Simulation summary

| compound | symmetry | functional | result |
|---|---|---|---|
| fergusonite LuNbO4 | C2/c | r2SCAN+rVV10 | formation energy per atom -3.48 eV/atom |
| trigonal SrGeTeO6 | P312 | DFT-r2SCAN | electron density-of-states effective mass 0.488 mₑ; electron effective mass in the lightest direction 0.438 mₑ; maximum directional electron effective mass 0.658 mₑ; energy of the next band above the CBM at the same k-point, relative to the CBM 2.92 eV; density of states effective mass of holes mdh 21.782 mₑ; hole effective mass in the lightest direction 6.41 mₑ |
| rhombohedral KBiS2 | R-3m | r2SCAN+rVV10 | electron effective mass m* 0.29 mₑ |
| trigonal Ca3Au4P4 | P-3m1 | r2SCAN+rVV10 | minimum plasma frequency over polarization directions 0.77 eV; flat-surface absorptance averaged over the solar spectrum 53 %; localized surface plasmon resonance quality factor −ε1/ε2 at 633 nm 0.00; reflectance at 633 nm 33 % |